compound	case	method	remark	log10(k_rev/s⁻¹) with zero-point energy correction at 125 °C	log10(k_rev/s⁻¹) with zero-point energy correction at 400 °C
Ga DB (As_2O back-bonded) near Al2O3/GaAs(001) with Ga termination	0.5 Å into the GaAs from interface 2, the lower cation-terminated (001) face of GaAs against Al2O3, total charge 0, reaction: Ga• + NH3 → Ga-NH2 + H	HSE06 + transition-state theory with a kT/h prefactor	one path at one site in one model; the released atom ends up bonded, not free; not checked against measurements	8.0	10.2